[r²SCAN+rVV10] KLaTi2O6 (I-42m), (100) surface, 8.2 Å film: surface formation energy = 1.3 J/m2
[HSE06@PBE] Ge1 O8 Si2 Sn1 (C2): calculated largest energy gap near the Fermi level = 5.149 eV, calculated E_gap (HOMO-LUMO) = 5.149 eV
[GGA-PBE] anatase-type ZrO2 (I41/amd), (001) surface, 13.5 Å film: average nearest-neighbor distance ⟨dNN⟩ = 2.084 Å, slab thickness between the outermost nuclei = 11.80 Å, shortest nearest-neighbor distance = 2.078 Å
[LDA] (001)-oriented Cu3 Ni2 surface (C2/m), 7.9 Å film (remark: doubtful: it includes the strain energy of another functional's geometry): surface formation energy = 2.9 J/m2
[rev-vdW-DF2] ordered Sn0.25Ge0.625Si0.125 (P3m1), Sb_{Si} defect, 1 in 4 (remark: doubtful: it includes the strain energy of another functional's geometry): substitution energy = 0.2 eV
[GGA-PBEsol] (001)-oriented Co1 Cr1 Si2 surface (P21), 9.0 Å film: average nearest-neighbor distance ⟨dNN⟩ = 2.305 Å, slab thickness between the outermost nuclei = 7.851 Å, shortest nearest-neighbor distance = 2.238 Å
[GGA-PBE] ordered W0.5Mo0.5Te2 (Pmn21), two-dimensional (2D) nanosheet, 2 layers: density of states within about 0.2 eV of the Fermi energy = 0.220 states/eV per atom
[SCAN] C1 Ge2 Si3 (P3m1), neutral C_{Si} defect (next to 4 Ge), 24-atom cell, from the pure elements (remark: doubtful: it includes the strain energy of another functional's geometry): E_f = 1.3 eV
[PET-OMat-S+D3(BJ) (machine-learned potential)] spinel CdGa2O4, neutral V_{Cd} defect, 28-atom cell, from the pure elements: E_f = 5.5 eV
[HSE06@PBE] Al4TeSe2S (P3m1), neutral Te vacancy, 32-atom cell: calculated largest energy gap near the Fermi level = 1.226 eV, calculated E_gap (HOMO-LUMO) = 1.226 eV
[GGA-PBE] (010)-oriented orthorhombic FeB4 surface, 10.5 Å film: density of states within about 0.2 eV of the Fermi energy = 0.259 states/eV per atom
[PET-OMAD-S (machine-learned potential)] Cu1 Sn4 (Ccce): modulus of rigidity (Hill average) = 11.29 GPa, E_VRH = 31.74 GPa, νH = 0.406, longitudinal wave velocity of the polycrystalline aggregate = 3.043 km/s, S-wave velocity of the polycrystalline material = 1.212 km/s, ΘD (elastic) = 143.2 K
[GGA-PBEsol] (001)-oriented FeB-type MnB surface, 6.1 Å film: electron work function = 4.9 eV
[r²SCAN] (11-20)-oriented ilmenite-type ZnGeO3 surface, 5.0 Å film: E_vac − E_VBM = 7.4 eV
[GGA-PBEsol] (100)-oriented Ga1 Mn1 Ni2 surface (I4/mmm), 5.6 Å film: electron work function = 4.5 eV
[GGA-PBEsol] Pt1 Se2, two-dimensional (2D) nanosheet (remark: doubtful: the average over energy may be far from the value at the Fermi level itself, and can even change the other way): density of states within about 0.4 eV of the Fermi energy = 0.016 states/eV per atom